Bi3Y5 (Pnma) by r2SCAN+rVV10 -> ⟨V_Bader⟩(Y) 20.7 Å³, ⟨V_Bader⟩(Bi) 43.5 Å³
Bi2(SO4)3 (C2/c) by r2SCAN -> ⟨V_Bader⟩(Bi) 17.1 Å³, ⟨V_Bader⟩(S) 3.6 Å³, ⟨V_Bader⟩(O) 16.5 Å³
AgF6GaMg (P-31c) by r2SCAN -> Pugh's ratio B/G 3.01, longitudinal acoustic velocity 4.35 km/s, shear sound velocity 2.08 km/s, average sound velocity 2.34 km/s, T_D 294 K, minimum lattice thermal conductivity κ_min 0.84 W/(m K)
GeO12Rb2W3 (C2) by HSE06 -> calculated direct band gap 4.29 eV, calculated E_g (with SOC) 4.19 eV, calculated spin-orbit-corrected direct band-gap energy 4.26 eV
AuPt2Y3 (Cmmm) by r2SCAN -> distance between the nearest yttrium and platinum atoms 3.01 Å, distance between the nearest yttrium and gold atoms 3.05 Å
F6NiPdZn (P-31c) by r2SCAN+U -> hull distance 18 meV/atom, mass density 5.26 g cm⁻³
Tl2Sr2USe6 (C2/m) by r2SCAN+rVV10 -> 4p orbital population per Se atom (occupied states) 4.7, Se 4p-band center vs. VBM (occupied states) -1.45 eV
Ag2Te3 (Fdd2) by r2SCAN+rVV10 -> mean atomic volume 26.4 Å³ per atom